Relaxed structures from a DFT study of Zr substituting for Si at the coincidence interface of Si-terminated CoSi2(111) with Ta-terminated WC-type TaN(0001)

They can include metastable forms and reference structures, such as a clean host or a free molecule. Learned potentials proposed many of the starting structures, and made any amorphous part.

A periodic cell (Co32Si63Zr), relaxed in r2SCAN:
96
Lattice="10.6311 0 0 0 10.6311 0 0 0 10.6311" pbc="T T T"
Co 2.649 7.966 -0.001
Si 1.326 1.327 1.327
Si 3.892 1.328 1.329
Zr 6.641 1.333 1.33
Si 9.389 1.327 1.326
Si 1.324 3.998 1.329
Si 3.972 3.994 1.316
Si 9.307 3.995 1.336
Si 6.64 4.081 1.329
Si 1.326 6.641 1.325
Si 3.971 6.646 1.33
Si 6.64 6.643 1.324
Si 9.309 6.646 1.33
Si 6.641 9.214 1.329
Si 1.324 9.293 1.329
Si 3.975 9.29 1.337
Si 9.31 9.29 1.314
Co 0.015 2.671 2.669
Co 5.245 2.721 2.721
Co 2.645 5.321 2.657
Co 7.982 5.338 2.669
Co 0.003 7.967 2.657
Co 5.298 7.951 2.67
Co 2.632 10.616 2.671
Co 8.033 10.567 2.719
Si 1.323 1.331 3.996
Si 3.974 1.314 3.994
Si 9.308 1.337 3.993
Si 1.325 3.992 3.993
Si 3.934 4.037 4.035
Si 6.651 3.995 3.993
Si 9.298 3.99 3.987
Si 1.323 6.646 3.99
Si 3.973 6.64 3.993
Si 6.64 6.646 3.998
Si 9.308 6.643 3.993
Si 1.325 9.29 3.994
Si 3.98 9.302 3.989
Si 6.63 9.29 3.993
Si 9.345 9.258 4.035
Si 6.638 1.328 4.079
Co 0.004 0 5.322
Co 2.647 2.656 5.32
Co 7.981 2.671 5.334
Co -0.001 5.319 5.318
Co 5.311 5.322 5.321
Co 2.65 7.968 5.319
Co 7.97 7.967 5.321
Co 5.297 10.616 5.337
Si 1.326 1.325 6.642
Si 3.972 1.331 6.645
Si 6.643 1.325 6.642
Si 9.307 1.331 6.644
Si 1.324 3.991 6.644
Si 3.974 3.992 6.64
Si 6.639 3.999 6.645
Si 9.308 3.992 6.642
Si 1.326 6.641 6.642
Si 3.98 6.645 6.645
Si 6.641 6.641 6.642
Si 9.301 6.646 6.644
Si 1.325 9.301 6.645
Si 3.974 9.29 6.644
Si 6.64 9.293 6.645
Si 9.309 9.29 6.64
Co 2.648 -0.001 7.965
Co 0.003 2.657 7.965
Co 5.299 2.671 7.951
Co 2.65 5.317 7.969
Co 7.97 5.321 7.964
Co 0.001 7.968 7.969
Co 5.311 7.965 7.966
Co 7.985 10.615 7.951
Si 6.641 1.328 9.211
Si 1.325 1.331 9.291
Si 3.975 1.336 9.29
Si 9.309 1.314 9.29
Si 1.324 3.992 9.29
Si 3.981 3.989 9.302
Si 6.631 3.994 9.289
Si 9.346 4.037 9.254
Si 1.326 6.645 9.3
Si 3.975 6.643 9.29
Si 6.64 6.646 9.292
Si 9.308 6.64 9.289
Si 1.329 9.29 9.29
Si 3.936 9.256 9.255
Si 6.652 9.29 9.29
Si 9.3 9.302 9.301
Co 2.633 2.671 10.616
Co 8.034 2.721 10.564
Co 0.002 5.321 10.629
Co 5.297 5.335 10.616
Co 7.984 7.951 10.615
Co 0.02 10.616 10.615
Co 5.25 10.567 10.566

A periodic cell (Co35N36Si69Ta48Zr), relaxed in r2SCAN with the first 45 atoms held:
189
Lattice="9.3964 3.255 0 -7.5171 6.51 0 -0.1639 0.9145 26.5371" pbc="T T T"
Si 1.687 0.742 0.128
Si -0.131 4.011 0.103
Si 3.576 4.045 0.129
Si 7.318 3.988 0.099
Si -3.946 4.058 0.101
Si -2.024 7.272 0.135
Si 1.707 7.274 0.096
N 1.868 2.199 21.622
N -0.972 2.737 21.575
N 6.531 3.838 21.599
N 3.727 4.382 21.619
N 0.939 4.903 21.608
N -1.88 5.462 21.583
N -4.708 6.033 21.604
N 5.61 6.568 21.572
N -2.832 8.194 21.626
N 2.803 7.103 21.67
N -0.011 7.632 21.677
N 1.852 9.805 21.669
Ta 0.573 3.221 23.025
Ta 5.259 4.99 23.018
Ta -3.072 6.56 23.031
Ta -2.212 3.837 23.082
Ta 8.086 4.396 23.073
Ta 2.438 5.461 23.113
Ta -0.325 5.97 23.085
Ta -5.94 7.055 23.11
Ta 4.397 7.661 23.074
Ta -1.253 8.77 23.114
Ta 3.425 2.756 23.169
Ta 1.547 8.18 23.328
Si 5.187 3.729 25.204
Si 1.699 3.808 25.207
Si 3.328 7.011 25.234
Si -0.369 7.232 25.238
Si -4.138 7.261 25.209
Si 1.672 10.322 25.232
Si -2.219 3.852 25.54
Co -0.35 2.758 25.626
Co -2.204 6.015 25.647
Co 5.301 6.028 25.629
Co -5.937 5.936 25.697
Co 1.456 6.027 25.702
Co -0.284 9.345 25.703
Co 3.421 2.764 26.134
Si -0.167 1.776 1.565
Si -2.023 5.041 1.568
Si 1.713 5.04 1.581
Si 5.478 5.046 1.57
Si -0.149 8.3 1.583
Si 3.601 8.29 1.579
Si 3.6 1.76 1.787
Co -3.902 3.945 2.332
Co -0.157 3.934 2.334
Co 7.358 3.947 2.336
Co 1.727 7.198 2.34
Co 3.604 3.975 2.37
Co -5.837 7.176 2.372
Co -1.996 7.179 2.377
Si -2.028 2.845 3.135
Si 1.717 2.845 3.146
Si 5.496 2.852 3.143
Si -3.912 6.092 3.126
Si -0.127 6.084 3.132
Si 3.615 6.131 3.12
Si 1.701 9.34 3.159
Si -3.88 3.844 4.643
Si -0.136 3.844 4.643
Si 7.381 3.847 4.646
Si 3.623 3.835 4.672
Si -5.796 7.095 4.668
Si -2.005 7.103 4.672
Si 1.749 7.115 4.654
Co -2 2.736 5.43
Co 1.732 2.741 5.428
Co 5.522 2.755 5.429
Co -3.903 6.014 5.397
Co -0.117 6.008 5.411
Co 3.639 6.008 5.396
Co 1.723 9.265 5.461
Si -2.011 4.922 6.123
Si -0.13 1.649 6.235
Si 3.632 1.66 6.16
Si 1.765 4.919 6.161
Si 5.51 4.911 6.199
Si -0.139 8.155 6.23
Si 3.626 8.162 6.171
Si -2.005 2.652 7.699
Si 1.787 2.679 7.685
Si 5.526 2.685 7.7
Si -3.872 5.92 7.671
Si -0.105 5.949 7.683
Si 3.676 5.919 7.68
Si 1.735 9.155 7.735
Co -2.015 4.818 8.402
Co 3.674 1.595 8.467
Co 1.819 4.857 8.459
Co 5.533 4.857 8.542
Co 3.649 8.037 8.478
Co -0.123 1.571 8.617
Co -0.144 8.046 8.584
Si -0.103 3.806 8.989
Si -5.719 6.954 9.029
Si 7.291 3.652 9.262
Si -3.861 3.771 9.284
Si 3.681 3.752 9.275
Si -2.025 6.916 9.265
Si 1.767 6.988 9.309
Si -1.843 4.63 10.618
Si 1.899 4.812 10.71
Si -3.895 8.028 10.667
Si 3.624 8.085 10.721
Si -0.556 1.226 10.823
Si 5.561 4.882 10.812
Co 0.092 3.327 11.133
Co -5.93 7.166 11.213
Zr -0.204 7.869 11.213
Co 3.707 3.828 11.726
Co -3.706 3.918 11.783
Co -2.133 6.422 11.912
Co 1.905 6.896 11.885
Co 7.069 3.691 12.073
Si -1.822 2.652 12.245
Si 0.068 5.216 12.218
Si 3.858 5.995 12.192
Si 1.885 2.582 12.292
Si -4.346 6.07 12.29
Si 1.922 9.297 12.326
Si 5.094 2.287 12.374
Ta 5.311 4.969 14.212
Ta 0.519 3.38 14.32
Ta 2.442 5.473 14.321
Ta -5.973 7.137 14.277
Ta 4.34 7.67 14.317
Ta 3.417 2.829 14.39
Ta -2.267 3.963 14.369
Ta 8.116 4.417 14.392
Ta -0.362 6.119 14.427
Ta -3.136 6.67 14.428
Ta 1.509 8.171 14.449
Ta -1.21 8.768 14.474
N 1.836 2.262 15.795
N -0.999 2.81 15.816
N 6.561 3.899 15.835
N 3.743 4.44 15.797
N 0.898 4.959 15.835
N -4.736 6.052 15.807
N 5.6 6.598 15.784
N 2.79 7.104 15.836
N 1.862 9.84 15.834
N -1.915 5.535 15.876
N -0.018 7.688 15.928
N -2.839 8.249 15.877
Ta 5.297 4.964 17.243
Ta 3.413 2.794 17.276
Ta 0.595 3.328 17.259
Ta -2.226 3.877 17.266
Ta 8.119 4.421 17.276
Ta 2.481 5.497 17.268
Ta -0.339 6.042 17.306
Ta -3.167 6.593 17.292
Ta -5.981 7.129 17.26
Ta 4.354 7.67 17.257
Ta 1.55 8.212 17.315
Ta -1.279 8.765 17.317
N 1.855 2.232 18.719
N -0.967 2.777 18.715
N 6.55 3.872 18.724
N 3.731 4.409 18.718
N 0.92 4.944 18.724
N -1.902 5.489 18.73
N -4.73 6.034 18.719
N 5.607 6.579 18.707
N 2.796 7.117 18.74
N -2.847 8.211 18.741
N 1.857 9.829 18.741
N -0.016 7.661 18.762
Ta 3.421 2.769 20.19
Ta 0.607 3.305 20.161
Ta -2.216 3.851 20.158
Ta 8.116 4.387 20.177
Ta 5.296 4.939 20.156
Ta 2.486 5.482 20.188
Ta -0.324 6.021 20.192
Ta -3.154 6.569 20.171
Ta -5.976 7.107 20.186
Ta 4.358 7.658 20.175
Ta 1.546 8.191 20.241
Ta -1.274 8.733 20.201

A periodic cell (Co35N36Si69Ta48Zr), relaxed in r2SCAN with the first 45 atoms held:
189
Lattice="9.3964 3.255 0 -7.5171 6.51 0 -0.1639 0.9145 26.5371" pbc="T T T"
Si 1.687 0.742 0.128
Si -0.131 4.011 0.103
Si 3.576 4.045 0.129
Si 7.318 3.988 0.099
Si -3.946 4.058 0.101
Si -2.024 7.272 0.135
Si 1.707 7.274 0.096
N 1.868 2.199 21.622
N -0.972 2.737 21.575
N 6.531 3.838 21.599
N 3.727 4.382 21.619
N 0.939 4.903 21.608
N -1.88 5.462 21.583
N -4.708 6.033 21.604
N 5.61 6.568 21.572
N -2.832 8.194 21.626
N 2.803 7.103 21.67
N -0.011 7.632 21.677
N 1.852 9.805 21.669
Ta 0.573 3.221 23.025
Ta 5.259 4.99 23.018
Ta -3.072 6.56 23.031
Ta -2.212 3.837 23.082
Ta 8.086 4.396 23.073
Ta 2.438 5.461 23.113
Ta -0.325 5.97 23.085
Ta -5.94 7.055 23.11
Ta 4.397 7.661 23.074
Ta -1.253 8.77 23.114
Ta 3.425 2.756 23.169
Ta 1.547 8.18 23.328
Si 5.187 3.729 25.204
Si 1.699 3.808 25.207
Si 3.328 7.011 25.234
Si -0.369 7.232 25.238
Si -4.138 7.261 25.209
Si 1.672 10.322 25.232
Si -2.219 3.852 25.54
Co -0.35 2.758 25.626
Co -2.204 6.015 25.647
Co 5.301 6.028 25.629
Co -5.937 5.936 25.697
Co 1.456 6.027 25.702
Co -0.284 9.345 25.703
Co 3.421 2.764 26.134
Si -0.167 1.884 1.572
Si -5.795 5.139 1.58
Si -2.023 5.151 1.574
Si 1.714 5.152 1.586
Si 5.473 5.157 1.568
Si -0.153 8.41 1.585
Si 3.608 1.906 1.791
Co -3.903 4.074 2.335
Co -0.158 4.065 2.346
Co 7.35 4.078 2.341
Co 1.725 7.329 2.347
Co 1.689 0.795 2.372
Co 3.604 4.106 2.383
Co -1.999 7.311 2.388
Si -2.032 2.995 3.148
Si -3.908 6.242 3.14
Si 3.613 6.274 3.127
Si 1.715 2.994 3.152
Si 5.496 3.003 3.177
Si -0.128 6.233 3.162
Si 1.693 9.497 3.161
Si -3.879 4.125 4.644
Si 1.722 0.869 4.673
Si -0.142 4.135 4.66
Si 3.626 4.11 4.684
Si 7.365 4.137 4.651
Si -2.005 7.393 4.689
Si 1.733 7.389 4.659
Co -2.01 3.046 5.444
Co 1.727 3.036 5.436
Co -3.884 6.311 5.423
Co 3.637 6.295 5.397
Co 5.523 3.053 5.488
Co -0.134 6.317 5.462
Co 1.699 9.576 5.456
Si -5.78 5.22 6.078
Si 3.625 1.976 6.194
Si -2.011 5.228 6.208
Si 1.76 5.223 6.155
Si 5.51 5.224 6.237
Si -0.142 1.982 6.265
Si -0.142 8.482 6.284
Si -2.021 3.078 7.683
Si 1.747 3.096 7.705
Si 3.703 6.345 7.673
Si -3.807 6.403 7.711
Si -0.148 6.357 7.744
Si 1.707 9.652 7.735
Si 5.553 3.11 7.79
Co -5.734 5.315 8.318
Co 1.832 5.275 8.44
Co 3.661 2.075 8.499
Co -1.986 5.249 8.498
Co -0.145 2.051 8.634
Co 5.53 5.298 8.593
Co -0.114 8.51 8.704
Si 1.85 7.425 8.968
Si 1.767 0.947 9.054
Si 0.034 4.304 9.199
Si 3.619 4.233 9.318
Si 7.383 4.163 9.345
Si -3.994 4.321 9.251
Si -2.081 7.388 9.408
Zr -1.917 3.322 10.509
Si 3.522 8.643 10.577
Si 3.448 2.103 10.733
Si 1.614 5.438 10.758
Si 5.205 5.366 10.885
Si -0.515 8.763 10.908
Co 1.504 7.738 11.095
Co 1.398 1.1 11.243
Co -4.131 4.293 11.691
Co 3.41 4.452 11.844
Co 7.088 4.307 11.917
Co -2.338 7.627 11.88
Co -0.051 4.509 12.122
Si -2.157 5.413 12.242
Si -4.429 6.54 12.201
Si 3.23 6.721 12.207
Si -0.102 6.819 12.212
Si 1.623 9.632 12.217
Si -0.364 2.223 12.345
Si 1.778 3.107 12.255
Si 5.175 3.26 12.251
Ta 3.447 2.735 14.306
Ta -2.233 3.779 14.281
Ta 5.3 4.926 14.282
Ta 2.448 5.38 14.325
Ta -6.002 7.105 14.287
Ta 4.393 7.642 14.344
Ta 1.552 8.067 14.3
Ta -1.237 8.652 14.329
Ta 8.096 4.304 14.417
Ta -3.152 6.541 14.427
Ta 0.559 3.251 14.499
Ta -0.371 5.903 14.476
N 1.871 2.18 15.831
N 6.521 3.804 15.812
N 3.728 4.354 15.786
N -4.74 6.008 15.817
N 5.604 6.533 15.804
N 2.802 7.045 15.788
N -0.012 7.595 15.838
N -2.818 8.16 15.826
N 1.861 9.752 15.811
N -0.992 2.7 15.861
N 0.912 4.892 15.893
N -1.935 5.414 15.863
Ta 5.294 4.9 17.243
Ta 3.425 2.731 17.259
Ta 0.601 3.267 17.304
Ta -2.23 3.808 17.267
Ta 8.113 4.345 17.281
Ta 2.484 5.445 17.271
Ta -0.339 5.984 17.305
Ta -3.162 6.53 17.284
Ta -5.977 7.067 17.265
Ta 4.354 7.615 17.257
Ta 1.546 8.15 17.271
Ta -1.275 8.696 17.27
N 1.864 2.188 18.725
N -0.972 2.728 18.724
N 6.547 3.818 18.715
N 3.733 4.364 18.714
N 0.924 4.909 18.735
N -1.903 5.447 18.727
N -4.728 5.994 18.72
N 5.606 6.537 18.707
N 2.793 7.081 18.73
N -0.016 7.623 18.74
N -2.841 8.171 18.723
N 1.856 9.779 18.733
Ta 3.425 2.746 20.186
Ta 0.609 3.282 20.17
Ta -2.217 3.829 20.16
Ta 8.116 4.362 20.177
Ta 5.297 4.914 20.154
Ta 2.488 5.461 20.188
Ta -0.325 6.001 20.189
Ta -3.152 6.548 20.167
Ta -5.976 7.083 20.187
Ta 4.357 7.636 20.173
Ta 1.545 8.17 20.231
Ta -1.273 8.711 20.189

A periodic cell (Co35N36Si70Ta48), relaxed in r2SCAN with the first 45 atoms held:
189
Lattice="9.3964 3.255 0 -7.5171 6.51 0 -0.1639 0.9145 26.5371" pbc="T T T"
Si 1.687 0.742 0.128
Si -0.131 4.011 0.103
Si 3.576 4.045 0.129
Si 7.318 3.988 0.099
Si -3.946 4.058 0.101
Si -2.024 7.272 0.135
Si 1.707 7.274 0.096
N 1.868 2.199 21.622
N -0.972 2.737 21.575
N 6.531 3.838 21.599
N 3.727 4.382 21.619
N 0.939 4.903 21.608
N -1.88 5.462 21.583
N -4.708 6.033 21.604
N 5.61 6.568 21.572
N -2.832 8.194 21.626
N 2.803 7.103 21.67
N -0.011 7.632 21.677
N 1.852 9.805 21.669
Ta 0.573 3.221 23.025
Ta 5.259 4.99 23.018
Ta -3.072 6.56 23.031
Ta -2.212 3.837 23.082
Ta 8.086 4.396 23.073
Ta 2.438 5.461 23.113
Ta -0.325 5.97 23.085
Ta -5.94 7.055 23.11
Ta 4.397 7.661 23.074
Ta -1.253 8.77 23.114
Ta 3.425 2.756 23.169
Ta 1.547 8.18 23.328
Si 5.187 3.729 25.204
Si 1.699 3.808 25.207
Si 3.328 7.011 25.234
Si -0.369 7.232 25.238
Si -4.138 7.261 25.209
Si 1.672 10.322 25.232
Si -2.219 3.852 25.54
Co -0.35 2.758 25.626
Co -2.204 6.015 25.647
Co 5.301 6.028 25.629
Co -5.937 5.936 25.697
Co 1.456 6.027 25.702
Co -0.284 9.345 25.703
Co 3.421 2.764 26.134
Si -0.165 1.867 1.577
Si -5.803 5.122 1.583
Si -2.026 5.134 1.578
Si 1.708 5.135 1.585
Si 5.47 5.143 1.568
Si -0.159 8.394 1.585
Si 3.606 1.879 1.792
Co -3.909 4.057 2.34
Co 7.348 4.063 2.338
Co 1.71 7.306 2.348
Co 1.692 0.77 2.379
Co -0.158 4.046 2.351
Co 3.6 4.086 2.376
Co -2.002 7.286 2.392
Si 3.602 6.252 3.114
Si -2.036 2.976 3.152
Si 1.715 2.969 3.151
Si 5.492 2.977 3.161
Si -3.908 6.217 3.171
Si -0.139 6.207 3.189
Si 1.689 9.473 3.155
Si 1.735 0.821 4.684
Si -3.898 4.084 4.654
Si -0.147 4.09 4.672
Si 3.62 4.067 4.676
Si 7.367 4.1 4.652
Si -2.015 7.336 4.692
Si 1.697 7.345 4.662
Co -2.019 3.014 5.449
Co 1.733 2.993 5.433
Co 3.593 6.254 5.375
Co 1.703 9.527 5.442
Co 5.518 2.997 5.455
Co -3.876 6.253 5.478
Co -0.163 6.257 5.51
Si 3.603 8.426 6.1
Si -0.144 1.935 6.229
Si 3.632 1.93 6.206
Si 1.735 5.167 6.19
Si 5.485 5.182 6.166
Si -2.014 5.163 6.293
Si -0.145 8.435 6.27
Si 3.62 6.287 7.639
Si -2.025 3.005 7.716
Si 1.778 3.041 7.705
Si 5.547 3.052 7.748
Si 1.73 9.575 7.715
Si -3.783 6.329 7.775
Si -0.189 6.282 7.814
Co -5.717 5.228 8.354
Co -0.101 1.971 8.542
Co 3.691 2.013 8.514
Co 1.759 5.199 8.498
Co 5.435 5.231 8.461
Co -1.999 5.109 8.67
Co -0.113 8.481 8.654
Si 1.828 7.368 8.995
Si -5.728 7.405 9.057
Si -3.95 4.164 9.25
Si 7.351 4.237 9.221
Si -0.048 4.138 9.264
Si 3.596 4.188 9.308
Si -2.046 7.359 9.453
Si -5.777 5.38 10.601
Si 5.295 5.428 10.713
Si 3.535 2.153 10.765
Si 1.646 5.436 10.784
Si -0.416 8.843 10.838
Si -1.875 3.699 10.87
Co 1.583 7.767 11.128
Co 1.487 1.118 11.248
Co 7.22 4.615 11.487
Co -3.976 4.273 11.74
Co 3.543 4.467 11.825
Co -2.251 7.728 11.918
Si -0.322 2.304 12.227
Si 1.824 3.184 12.213
Si 5.435 3.4 12.245
Co -0.025 4.566 12.162
Si -4.354 6.584 12.2
Si 3.322 6.721 12.197
Si -0.036 6.91 12.24
Si 1.67 9.707 12.173
Si -2.08 5.54 12.318
Ta 3.458 2.75 14.276
Ta -2.224 3.812 14.307
Ta 8.085 4.333 14.348
Ta 5.316 4.933 14.298
Ta 2.462 5.399 14.308
Ta -5.99 7.118 14.275
Ta 1.554 8.101 14.279
Ta -3.153 6.556 14.446
Ta 4.396 7.651 14.363
Ta -1.255 8.652 14.383
Ta 0.56 3.266 14.472
Ta -0.36 5.931 14.48
N 1.877 2.198 15.811
N -0.986 2.712 15.844
N 6.528 3.815 15.808
N 3.732 4.367 15.777
N -4.743 6.019 15.825
N 5.61 6.553 15.815
N 2.807 7.06 15.783
N -0.004 7.608 15.846
N -2.818 8.174 15.841
N 1.855 9.775 15.78
N 0.917 4.903 15.881
N -1.925 5.426 15.872
Ta 5.298 4.911 17.245
Ta 3.425 2.744 17.255
Ta 0.605 3.276 17.292
Ta -2.225 3.818 17.27
Ta 8.116 4.357 17.264
Ta 2.487 5.455 17.264
Ta -0.332 5.994 17.307
Ta -3.16 6.542 17.29
Ta -5.977 7.08 17.256
Ta 4.354 7.626 17.261
Ta 1.549 8.164 17.265
Ta -1.27 8.708 17.28
N 1.865 2.196 18.72
N -0.968 2.734 18.718
N 6.552 3.827 18.714
N 3.734 4.372 18.711
N 0.927 4.915 18.731
N -1.901 5.454 18.728
N -4.728 6.003 18.719
N 5.609 6.544 18.707
N 2.794 7.089 18.727
N -0.011 7.631 18.741
N -2.841 8.179 18.725
N 1.856 9.789 18.725
Ta 3.425 2.75 20.185
Ta 0.61 3.285 20.167
Ta -2.215 3.832 20.16
Ta 8.118 4.366 20.174
Ta 5.298 4.918 20.153
Ta 2.489 5.465 20.186
Ta -0.323 6.004 20.19
Ta -3.152 6.552 20.169
Ta -5.976 7.088 20.184
Ta 4.358 7.64 20.174
Ta 1.547 8.175 20.229
Ta -1.271 8.715 20.19

A periodic cell (Co35N36Si69Ta48Zr), relaxed in r2SCAN with the first 45 atoms held:
189
Lattice="9.3964 3.255 0 -7.5171 6.51 0 -0.1639 0.9145 26.5371" pbc="T T T"
Si 1.687 0.742 0.128
Si -0.131 4.011 0.103
Si 3.576 4.045 0.129
Si 7.318 3.988 0.099
Si -3.946 4.058 0.101
Si -2.024 7.272 0.135
Si 1.707 7.274 0.096
N 1.868 2.199 21.622
N -0.972 2.737 21.575
N 6.531 3.838 21.599
N 3.727 4.382 21.619
N 0.939 4.903 21.608
N -1.88 5.462 21.583
N -4.708 6.033 21.604
N 5.61 6.568 21.572
N -2.832 8.194 21.626
N 2.803 7.103 21.67
N -0.011 7.632 21.677
N 1.852 9.805 21.669
Ta 0.573 3.221 23.025
Ta 5.259 4.99 23.018
Ta -3.072 6.56 23.031
Ta -2.212 3.837 23.082
Ta 8.086 4.396 23.073
Ta 2.438 5.461 23.113
Ta -0.325 5.97 23.085
Ta -5.94 7.055 23.11
Ta 4.397 7.661 23.074
Ta -1.253 8.77 23.114
Ta 3.425 2.756 23.169
Ta 1.547 8.18 23.328
Si 5.187 3.729 25.204
Si 1.699 3.808 25.207
Si 3.328 7.011 25.234
Si -0.369 7.232 25.238
Si -4.138 7.261 25.209
Si 1.672 10.322 25.232
Si -2.219 3.852 25.54
Co -0.35 2.758 25.626
Co -2.204 6.015 25.647
Co 5.301 6.028 25.629
Co -5.937 5.936 25.697
Co 1.456 6.027 25.702
Co -0.284 9.345 25.703
Co 3.421 2.764 26.134
Si -0.161 1.755 1.569
Si -2.02 5.02 1.578
Si 1.72 5.022 1.585
Si 5.482 5.03 1.571
Si -0.14 8.278 1.582
Si 3.601 8.272 1.582
Si 3.616 1.73 1.791
Co -3.913 3.926 2.341
Co -0.146 3.908 2.341
Co 7.362 3.924 2.338
Co 3.618 3.951 2.369
Co -5.826 7.157 2.378
Co -1.98 7.152 2.389
Co 1.735 7.172 2.357
Si -2.033 2.828 3.114
Si -3.899 6.067 3.148
Si 1.737 2.825 3.158
Si 5.505 2.821 3.156
Si -0.114 6.05 3.169
Si 3.62 6.092 3.169
Si 1.71 9.317 3.15
Si -0.113 3.806 4.65
Si 7.384 3.795 4.647
Si -3.901 3.814 4.656
Si 3.653 3.811 4.672
Si -1.977 7.045 4.686
Si -5.76 7.067 4.674
Si 1.763 7.056 4.673
Co -2.023 2.71 5.386
Co 1.8 2.727 5.448
Co 5.52 2.698 5.445
Co -3.877 5.985 5.432
Co 1.753 9.213 5.444
Co -0.087 5.945 5.467
Co 3.634 5.949 5.484
Si -0.119 1.645 6.067
Si -1.996 4.86 6.148
Si 5.516 4.856 6.226
Si -0.115 8.107 6.213
Si 3.651 8.123 6.186
Si 3.66 1.604 6.261
Si 1.778 4.858 6.278
Si -2.016 2.535 7.668
Si 1.84 2.609 7.725
Si 5.537 2.625 7.683
Si -3.848 5.859 7.705
Si -0.081 5.861 7.749
Si 1.786 8.993 7.73
Si 3.651 5.807 7.79
Co -0.075 1.442 8.305
Co -2.009 4.678 8.432
Co -0.13 7.998 8.502
Co 3.703 7.951 8.493
Co 5.55 4.729 8.579
Co -3.807 8.006 8.627
Co 1.77 4.741 8.69
Si -0.155 3.585 8.968
Si -5.722 6.905 9.049
Si 7.575 3.687 9.236
Si -1.948 6.703 9.226
Si -3.804 3.65 9.318
Si 3.653 3.68 9.338
Si 1.774 6.99 9.405
Zr 5.672 2.368 10.516
Si 0.048 1.477 10.57
Si 3.809 8.069 10.73
Si -1.772 4.724 10.751
Si 2.165 4.907 10.905
Si 5.757 4.929 10.866
Co 0.269 3.665 11.102
Co -5.442 7.072 11.247
Co 7.617 3.763 11.659
Co -3.524 3.657 11.837
Co 3.896 3.797 11.937
Co 2.099 7.048 11.877
Co -1.753 6.634 12.085
Si 1.854 2.605 12.214
Si -1.47 2.668 12.208
Si 0.281 5.521 12.206
Si 0.085 7.997 12.237
Si 2.171 9.4 12.206
Si -3.901 5.732 12.259
Si 3.954 5.976 12.251
Si -3.57 8.02 12.339
Ta 0.512 3.4 14.293
Ta -2.261 3.962 14.331
Ta 8.127 4.397 14.331
Ta 5.32 4.973 14.279
Ta 2.421 5.52 14.321
Ta -5.934 7.168 14.287
Ta 4.351 7.684 14.306
Ta -1.304 8.815 14.286
Ta 3.381 2.868 14.421
Ta 1.552 8.228 14.431
Ta -0.401 6.141 14.477
Ta -3.151 6.667 14.495
N 1.823 2.274 15.808
N -0.996 2.811 15.781
N 6.556 3.896 15.804
N 3.736 4.471 15.812
N 0.89 4.98 15.831
N -4.74 6.056 15.83
N 5.605 6.611 15.786
N 2.78 7.125 15.827
N 1.876 9.863 15.816
N -1.916 5.528 15.895
N -0.034 7.733 15.868
N -2.858 8.274 15.864
Ta 5.295 4.974 17.242
Ta 3.408 2.81 17.283
Ta 0.588 3.34 17.252
Ta -2.225 3.881 17.261
Ta 8.115 4.427 17.254
Ta 2.472 5.513 17.267
Ta -0.343 6.059 17.305
Ta -3.167 6.602 17.304
Ta -5.986 7.14 17.263
Ta 4.351 7.679 17.258
Ta 1.539 8.228 17.3
Ta -1.282 8.78 17.277
N 1.849 2.241 18.719
N -0.97 2.78 18.707
N 6.55 3.874 18.71
N 3.727 4.419 18.719
N 0.916 4.953 18.723
N -1.904 5.494 18.731
N -4.733 6.04 18.721
N 5.606 6.585 18.705
N 2.791 7.127 18.735
N -0.022 7.675 18.749
N -2.845 8.223 18.734
N 1.853 9.837 18.735
Ta 3.42 2.773 20.19
Ta 0.605 3.309 20.159
Ta -2.217 3.854 20.156
Ta 8.114 4.391 20.171
Ta 5.296 4.942 20.153
Ta 2.484 5.487 20.188
Ta -0.326 6.026 20.189
Ta -3.155 6.574 20.173
Ta -5.979 7.111 20.186
Ta 4.357 7.661 20.174
Ta 1.544 8.196 20.236
Ta -1.275 8.738 20.192
